Computed values

At the PBE0-D3(BJ)//ωB97X-D3(BJ) level, the gas-phase dissociative electron attachment e⁻ + Rh(allyl) → Rh⁻ + allyl (remark: not checked against measurements; an atom's spin-orbit lowering may be too small) shows a thermodynamic energy threshold E<sub>thr</sub> at 0 K of 1.97 eV.
According to rev-vdW-DF2, AbA-BcB-AbA-BaB-AcA-stacked 5-layer WS<sub>2</sub> (sites labeled bottom to top, uppercase for anions and lowercase for cations) (remark: not checked against measurements) has a lattice constant (fixed at the monolayer value) of 3.170 Å, an interlayer binding energy per interface of 22.62 meV/Å², a potential step (top vacuum minus bottom vacuum) of -61.0 mV and an out-of-plane polarization P_2D (positive upward) of -0.540 pC/m.
According to r2SCAN with spin–orbit coupling, β-MoB (Cmcm) (r2SCAN structure, axes c < a < b) has an average carrier speed at the Fermi level of 6.94 ×10⁵ m/s.
According to r2SCAN, a Ga atom (with a share of the trapped electrons; neighbours O at 1.88, 1.99, 2.09 and 2.11 Å; nearest metal Zn at 2.41 Å; 4.67 Å from the defect) at interstitial H (charge -1; as a hydroxyl; nearest metals Zn at 2.5 Å, Zn at 2.6 Å, In at 2.6 Å, In at 2.8 Å and Ga at 2.9 Å) in amorphous InGaZnO4 (remark: such values missed their lab check; a learned potential made the glass; metals trap two of the electrons, and in HSE06 such forms are almost never as stable as charge +1; includes a lasting rearrangement of the glass) has a C_Q (e²qQ/h) of ⁷¹Ga of -23.8 MHz and a quadrupolar asymmetry of 0.20.
According to ωB97M-V without VV10//ωB97X-D3(BJ), gaseous BF(NH2)2 (name: diaminofluoroborane) has a permanent electric dipole moment of 2.30 D.
At the ωB97M-V//r2SCAN+rVV10 level, AsH<sub>3</sub> adsorbate on a bare β-Ga<sub>2</sub>O<sub>3</sub>(010) slab (coverage 0.73 per nm², reacted: split into AsH2 (on Ga) and H (on O), 1 As-H bond opened) (remark: not checked against measurements; the surface is metastable, as it has a lower form; other products may be lower) shows an E<sub>ads</sub> for reactive adsorption from the gas phase (negative if exothermic) of -2.34 eV.
At the r2SCAN+rVV10 level, (001)-oriented polar orthorhombic Hf<sub>0.5</sub>Zr<sub>0.5</sub>O<sub>2</sub> (space group Pca2_1) between short-circuited carbon-terminated TaC(111) electrodes (8 cation planes thick, ordered alloy, rock-salt TaC strained to fit the film, single domain, polarization counted from cubic fluorite) (remark: not checked against measurements; an electrode reconstructed; an interface reacted) shows an out-of-plane electric field in the film (negative when opposite to the polarization) of 1.0 MV/cm.
At the transition-state theory on r2SCAN+rVV10 level, the reaction Hf(MeCp)2Me(OMe) → C14H19HfO* + H* (by C-H scission; Hf(MeCp)2Me(OMe) = methoxo(methyl)bis(methylcyclopentadienyl)hafnium) at a full inhibitor layer of 3-hexyne (bound by hexyne → C6H9* + ½ H2; 3.2 per nm²) on clean (0001) facet of Ru (supercell area 1.57 nm², p<sub>gas</sub> = 10 Pa) (remark: not checked against measurements; a product has no bond to the surface, and might desorb; with estimated vibrations) shows a log10(k_−1/s⁻¹) for the reverse step at 250 °C of 4.7.
According to HSE06, a tungsten interstitial (W<sub>i</sub>) in ordered Hf<sub>0.5</sub>Zr<sub>0.5</sub>O<sub>2</sub> (Cmmm) (remark: a lower state may be missing; spin-orbit coupling matters here, and is left out; less sure for a partly filled d or f shell; the carriers may be the host's own; a charge may not be stable; the host's gap may be too narrow; this method missed its lab check) has an E(2-/4-) - E<sub>VBM</sub> of 5.02 eV and an E<sub>CBM</sub> - E(2-/4-) of 0.30 eV.
At the BEEF-vdW on rescaled rev-vdW-DF2 geometries level, subsurface interstitial H under the Ni/Si-terminated NiSi(010) surface (axes b < a < c, 1.7 H atoms/nm², most stable site up to 2.15 Å deep) (remark: the same calculation in rev-vdW-DF2 missed its lab check on pure metals) shows a reaction energy ΔE for 1/2 H<sub>2</sub>(g) → absorbed H (ΔE < 0 exothermic) of 0.94 eV and a ΔE vs. H(ads) of 1.30 eV.
At the RPBE on rescaled r2SCAN geometries level, a neutral niobium-site vacancy (V<sub>Nb</sub>) in NbC (Fm-3m) (μ_Nb taken from the elemental phase) (remark: not checked against measurements; the defect's cell may have distorted, which slightly raises its energy) shows an energy of formation of 4.35 eV.
According to LAK on r2SCAN geometries, an In atom (bonded to 6 O; 3.92 Å from the defect) at an O vacancy (charge 0; the missing O was bonded to 2 Ga and 1 Zn; nearest metals Ga at 1.4 Å, Ga at 1.5 Å, Zn at 2.1 Å, Ga at 2.8 Å and Ga at 3.7 Å) in amorphous In-Ga-Zn-O (In:Ga:Zn = 2:1:1) (remark: such values missed their lab check, which had only other elements; a learned potential made the glass) has a ¹¹⁵In quadrupolar coupling constant C_Q of 137 MHz.
According to ωB97M-V//ωB97X-D3(BJ), gaseous MoCl4(NHtBu) (name: (tert-butylamido)tetrachloromolybdenum) (remark: not checked against measurements) has a first adiabatic ionization energy of 8.63 eV.
According to PBEsol on r2SCAN geometries, interstitial lithium diffusion in CoSi<sub>2</sub> (Fm-3m) (remark: not checked against measurements) has a 3D migration barrier of 2.60 eV and an E<sub>sol</sub> of Li at the highest saddle point (μ_Li = E<sub>bulk</sub>) of 2.36 eV.
At the scalar-relativistic CCSD(T) level, an isolated pair of neutral Mg and Sn atoms (lowest electronic state found, relative to the separate atoms) (remark: not checked against measurements) shows an interaction energy ΔE<sub>int</sub> at 0.2 Å of 10717.4 eV, an interaction energy ΔE<sub>int</sub> at 0.25 Å of 6596.9 eV, an interaction energy ΔE<sub>int</sub> at 0.3 Å of 4373.5 eV, an interaction energy ΔE<sub>int</sub> at 0.35 Å of 3051.0 eV, an interaction energy ΔE<sub>int</sub> at 0.4 Å of 2167.0 eV and an interaction energy ΔE<sub>int</sub> at 0.45 Å of 1558.5 eV.
According to rev-vdW-DF2//r2SCAN+rVV10, the reaction [C2H3O2]* + Hf(MeCp)2Me(OMe) → Me* + [C2H3O2]Hf(MeCp)2(OMe) (Hf(MeCp)2Me(OMe) = methoxo(methyl)bis(methylcyclopentadienyl)hafnium) at a full inhibitor layer of acetic acid (bound by AcOH + NH2* → C2H3O2* + NH3; 4.3 per nm²) on a-Si<sub>3</sub>N<sub>4</sub> with an areal density of 4.3 per nm² for NH<sub>2</sub> and 4.3 per nm² for NH (cell footprint 1.16 nm²) (remark: not checked against measurements; an unconfirmed saddle; its edge-sharing tetrahedra may be unusually reactive; one patch of a glass that a learned potential made; the slab has a lower form) has a ΔE‡ relative to the separated reactants of 2.18 eV and an activation barrier from the adsorbed state of 2.92 eV.